First-principles data

| crystal | space group | theory | result |
|---|---|---|---|
| AsPSnZn | No. 9 | r²SCAN shifted to the HSE06 gap | calculated onset above band gap 0.10 eV; onset of direct absorption at 10 per μm 2.24 eV; direct absorption at 589 nm 7.4 per μm; efficiency of an ideal solar cell 0.5 μm thick by direct absorption 29.8 % |
| CI2Lu2 | No. 164 | r²SCAN+rVV10 shifted to the HSE06 gap | calculated onset above band gap 0.73 eV; onset of direct absorption at 10 per μm 1.80 eV; direct absorption at 589 nm 20 per μm; efficiency of an ideal solar cell 0.5 μm thick by direct absorption 13.7 % |
| NaCuCl4 | P21/c | r²SCAN+rVV10 shifted to the HSE06 gap | calculated onset above band gap 0.08 eV; onset of direct absorption at 10 per μm 1.96 eV; efficiency of an ideal solar cell 0.5 μm thick by direct absorption 24.6 % |
| I7Ta3Te | No. 186 | r²SCAN+rVV10 shifted to the HSE06 gap | calculated onset above band gap 0.09 eV; onset of direct absorption at 10 per μm 2.02 eV; direct absorption at 589 nm 15 per μm; efficiency of an ideal solar cell 0.5 μm thick by direct absorption 30.7 % |
| Cu2NiO24P6Ti3 | No. 1 | r²SCAN+U shifted to the HSE06 gap | calculated onset above band gap 0.28 eV; onset of direct absorption at 10 per μm 4.99 eV; direct absorption at 589 nm 0.00 per μm; efficiency of an ideal solar cell 0.5 μm thick by direct absorption 6.7 % |
| CsMo2O8V | No. 164 | r²SCAN+U shifted to the HSE06 gap | calculated onset above band gap 0.19 eV; onset of direct absorption at 10 per μm 3.90 eV; direct absorption at 589 nm 0.00 per μm; efficiency of an ideal solar cell 0.5 μm thick by direct absorption 3.1 % |
| InP2RbSe7 | No. 5 | r²SCAN+rVV10 shifted to the HSE06 gap | calculated onset above band gap 0.12 eV; onset of direct absorption at 10 per μm 2.69 eV; direct absorption at 589 nm 0.00 per μm; efficiency of an ideal solar cell 0.5 μm thick by direct absorption 15.5 % |
| Ba2Bi2SeSr2 | No. 139 | r²SCAN+rVV10 shifted to the HSE06 gap | calculated onset above band gap 0.07 eV; onset of direct absorption at 10 per μm 1.61 eV; direct absorption at 589 nm 30 per μm; efficiency of an ideal solar cell 0.5 μm thick by direct absorption 28.7 % |
| Bi2CsKSn2 | No. 156 | r²SCAN shifted to the HSE06 gap+SOC | calculated onset above band gap 0.11 eV; onset of direct absorption at 10 per μm 1.20 eV; direct absorption at 589 nm 39 per μm; efficiency of an ideal solar cell 0.5 μm thick by direct absorption 0.5 % |
| Ba4Bi2S | C2/m | r²SCAN shifted to the HSE06 gap+SOC | calculated onset above band gap 0.10 eV; onset of direct absorption at 10 per μm 1.22 eV; direct absorption at 589 nm 25 per μm; efficiency of an ideal solar cell 0.5 μm thick by direct absorption 12.4 % |
| Ba4SrRu3O12 | P63mc | r²SCAN shifted to the HSE06 gap | calculated onset above band gap 0.18 eV; onset of direct absorption at 10 per μm 2.18 eV; direct absorption at 589 nm 5.2 per μm; efficiency of an ideal solar cell 0.5 μm thick by direct absorption 20.9 % |
| Ba3Cu2Fe2O5Se2 | No. 139 | r²SCAN shifted to the HSE06 gap | calculated onset above band gap 0.20 eV; onset of direct absorption at 10 per μm 3.28 eV; direct absorption at 589 nm 1.4 per μm; efficiency of an ideal solar cell 0.5 μm thick by direct absorption 23.7 % |